First-principles data

With r2SCAN, we obtain for a RuO2/Ge(110) Schottky junction an interface energy of -1.92 J/m². Calculations on Ba on BP(001) with r2SCAN yield an interface energy of -1.32 J/m². With r2SCAN, we obtain for a Cd/InAs(110) Schottky junction an interface energy of 0.453 J/m². With r2SCAN, we obtain for an AuGa2/GaP(100) Schottky junction an interface energy of 1.18 J/m². Calculations on Gd on Cd2SeTe(001) with r2SCAN yield an interface energy of -3.03 J/m². Calculations on a Pt/AlSb(001) Schottky junction with r2SCAN yield an interface energy of -2.98 J/m². With r2SCAN, we obtain for a K/BP(001) Schottky junction an interface energy of 0.411 J/m². Calculations on a ScSi/GaP(110) Schottky junction with r2SCAN yield an interface energy of -0.470 J/m². With r2SCAN, we obtain for a Ti2AlN/ZnS(110) Schottky junction an interface energy of -0.894 J/m². With r2SCAN, we obtain for a PdSi/Si(111) Schottky junction an interface energy of 0.998 J/m². With r2SCAN, we obtain for an Au/InGaAs2(001) Schottky junction an interface energy of 0.435 J/m². With r2SCAN, we obtain for a CoSi/ZnS(001) Schottky junction an interface energy of 1.97 J/m². Calculations on a Ho/InAlP2(001) Schottky junction with r2SCAN yield an interface energy of -2.97 J/m². Calculations on an α-FeSi2/ZnTe(001) Schottky junction with r2SCAN yield an interface energy of 1.73 J/m². With r2SCAN, we obtain for a Cu/CdSe(0001) Schottky junction an interface energy of 0.967 J/m². With r2SCAN, we obtain for W on InGaAs2(001) an interface energy of 2.02 J/m². With r2SCAN, we obtain for an α-FeSi2/BeTe(001) Schottky junction an interface energy of 1.75 J/m². Calculations on a GdSi2/Si(110) Schottky junction with r2SCAN yield an interface energy of 0.782 J/m². Calculations on a PtSi/In2AsP(001) Schottky junction with r2SCAN yield an interface energy of 0.686 J/m². With r2SCAN, we obtain for a Ti2AlC/CdSe(0001) Schottky junction an interface energy of -0.717 J/m². Calculations on a Be/BAs(110) Schottky junction with r2SCAN yield an interface energy of 1.82 J/m². With r2SCAN, we obtain for a Gd/CdTe(001) Schottky junction an interface energy of -1.84 J/m². With r2SCAN, we obtain for a Ni2Ge/InAs(100) Schottky junction an interface energy of 1.03 J/m². With r2SCAN, we obtain for a Ca5Ge3/Ge(100) Schottky junction an interface energy of 0.130 J/m². With r2SCAN, we obtain for Pt on GaP(110) an interface energy of -0.852 J/m². With r2SCAN, we obtain for a Cd/BeTe(001) Schottky junction an interface energy of 0.243 J/m². With r2SCAN, we obtain for an Os/AlAs(110) Schottky junction an interface energy of 2.00 J/m². Calculations on a NiGa/InGaAs2(110) Schottky junction with r2SCAN yield an interface energy of 0.928 J/m². Calculations on a WSi2/CdTe(110) Schottky junction with r2SCAN yield an interface energy of 2.35 J/m². With r2SCAN, we obtain for a Zr5Ge3/SiGe(100) Schottky junction an interface energy of 0.747 J/m². Calculations on Ag on In2AsP(001) with r2SCAN yield an interface energy of 0.710 J/m². With r2SCAN, we obtain for Y3Si5 on GaP(110) an interface energy of 0.517 J/m².